DFT results

Compound	Space group	Case	measured	Functional	Result
Cd3P2	Ia-3	-	Cd3P2 (P42/nmc): density = 5.6 g/cm³ (300 K, X-ray)	r2SCAN	density 5.589 g/cm³; mean distance to the nearest neighbour 2.559 Å; lattice constant a 12.38 Å; mean distance from the Cd site to its 4 nearest neighbours 2.683 Å
Ba$_{2}$O$_{6}$SnZr	P4/mmm, tetragonal	-	-	PBE	density 6.451 g/cm³; mean distance to the nearest neighbour 2.270 Å; lattice constant a 4.224 Å; lattice constant c 8.377 Å; mean distance from the Sn site to its 6 nearest neighbours 2.100 Å
HfW2VN2	P4mm	-	-	LDA	density 14.79 g/cm³; mean distance to the nearest neighbour 2.119 Å; lattice constant a 3.062 Å; lattice constant c 7.489 Å; mean distance from the V site to its first shell of neighbours 1.977 Å
In	Pm-3m, cubic	-	In (A6, I4/mmm): density = 7.31 g/cm³ (298 K)	r2SCAN	density 6.747 g/cm³; mean distance to the nearest neighbour 3.046 Å; lattice constant a 3.046 Å; mean distance from the In site to its 6 nearest neighbours 3.046 Å
ClFHTl	Ima2, orthorhombic	-	-	PBEsol	density 5.325 g/cm³; mean distance to the nearest neighbour 1.697 Å; lattice constant a 7.445 Å; lattice constant b 6.604 Å; lattice constant c 6.592 Å; mean distance from the Tl site to its 12 nearest neighbours 3.264 Å
Al$_{2}$BaNbO$_{6}$	R32, rhombohedral	-	-	PBEsol	density 5.837 g/cm³; mean distance to the nearest neighbour 1.979 Å; lattice constant a 5.326 Å; lattice constant c 13.21 Å; mean distance from the Nb site to its 3 nearest neighbours 2.014 Å
AsIn$_{2}$N	P3m1, trigonal	-	-	PBE	density 5.951 g/cm³; mean distance to the nearest neighbour 2.350 Å; lattice constant a 3.953 Å; lattice constant c 13.14 Å; mean distance from the N site to its 4 nearest neighbours 2.302 Å
Se$_{3}$W	P4/nmm, tetragonal	-	-	PBE+D3(BJ)	density 5.314 g/cm³; mean distance to the nearest neighbour 2.349 Å; lattice constant a 6.647 Å; lattice constant c 5.951 Å; shortest distance from W to another atom 2.262 Å
As$_{2}$SeTe$_{2}$	R3m, rhombohedral	-	-	PBE+D3(BJ)	density 6.385 g/cm³; mean distance to the nearest neighbour 2.782 Å; lattice constant a 3.970 Å; lattice constant c 27.67 Å; shortest distance from Te to another atom 2.808 Å
AlAs$_{5}$BIn$_{4}$P	Cm, monoclinic	-	-	PBEsol	density 5.203 g/cm³; mean distance to the nearest neighbour 2.401 Å; lattice constant a 17.97 Å; lattice constant b 4.062 Å; lattice constant c 8.100 Å; β of the conventional cell 103.0 °
Sc2Ge2O7	C2/c	-	-	PBE	density 4.084 g/cm³; mean distance to the nearest neighbour 1.825 Å; lattice constant a 6.614 Å; lattice constant b 8.804 Å; lattice constant c 9.943 Å; β of the conventional cell 102.8 °
PbZrCSe	R3m	-	-	rev-vdW-DF2	density 6.940 g/cm³; mean distance to the nearest neighbour 2.432 Å; lattice constant a 3.732 Å; lattice constant c 23.17 Å; mean distance from the Zr site to its 3 nearest neighbours 2.217 Å
C$_{2}$HfSi	P3m1, trigonal	-	-	PBEsol	density 7.345 g/cm³; mean distance to the nearest neighbour 1.971 Å; lattice constant a 3.309 Å; lattice constant c 16.50 Å; mean distance from the Hf site to its 4 nearest neighbours 2.120 Å
C$_{4}$HfTa$_{3}$	Pm-3m, cubic	-	-	PBE	density 13.89 g/cm³; mean distance to the nearest neighbour 2.257 Å; lattice constant a 4.514 Å; mean distance from the Hf site to its 6 nearest neighbours 2.257 Å
N$_{4}$Si$_{2}$Zr	Cc, monoclinic	-	-	PBEsol	density 4.503 g/cm³; mean distance to the nearest neighbour 1.765 Å; lattice constant a 6.208 Å; lattice constant b 9.652 Å; lattice constant c 5.710 Å; β of the conventional cell 118.7 °
cubic fluorite O$_{2}$Sn	-	-	O2Sn (cassiterite, P42/mnm): density = 6.99 g/cm³ (gem-quality mineral)	PBE	density 7.420 g/cm³; mean distance to the nearest neighbour 2.221 Å; lattice constant a 5.129 Å; shortest distance from Sn to another atom 2.221 Å
BGaP$_{2}$	P-4m2, tetragonal	-	-	PBE	density 3.720 g/cm³; mean distance to the nearest neighbour 2.149 Å; lattice constant a 3.510 Å; lattice constant c 10.33 Å; mean distance from the B site to its 4 nearest neighbours 2.063 Å
AuBiO$_{2}$	P4mm, tetragonal	-	-	PBE+D3(BJ)	density 11.42 g/cm³; mean distance to the nearest neighbour 2.263 Å; lattice constant a 4.377 Å; lattice constant c 3.325 Å; mean distance from the Au site to its 4 nearest neighbours 2.221 Å
Ce$_{3}$Tl	Pm-3m, cubic	+3% equibiaxial strain in (001)	-	PBEsol	density 9.690 g/cm³; mean distance to the nearest neighbour 3.325 Å; shortest distance from Tl to its first shell of neighbours 3.325 Å; longest distance from Tl to its first shell of neighbours 3.430 Å; strain normal to the (001) plane -3.412 %
Ge$_{3}$NbNi$_{4}$	Pm, monoclinic	-	-	LDA	density 8.896 g/cm³; mean distance to the nearest neighbour 2.354 Å; lattice constant a 4.897 Å; lattice constant b 3.915 Å; lattice constant c 5.362 Å; β of the conventional cell 97.87 °
Fe$_{2}$RuZn	Fm-3m, cubic	-	-	PBEsol	density 9.278 g/cm³; mean distance to the nearest neighbour 2.529 Å; lattice constant a 5.839 Å; mean distance from the Zn site to its 8 nearest neighbours 2.529 Å
TiWO5	I4mm	-	-	PBEsol	density 4.252 g/cm³; mean distance to the nearest neighbour 1.849 Å; lattice constant a 5.134 Å; lattice constant c 9.236 Å; mean distance from the Ti site to its 5 nearest neighbours 1.882 Å
C$_{2}$PbTi$_{4}$Zn	P-6m2, hexagonal	-	-	PBE	density 6.817 g/cm³; mean distance to the nearest neighbour 2.341 Å; lattice constant a 3.149 Å; lattice constant c 13.85 Å; mean distance from the Pb site to its 6 nearest neighbours 3.048 Å